Computed values

- Al6BAs7 in R3m, +2.25% biaxial strain in the (0001) plane: N12 calculated minimum direct band gap 0.255 eV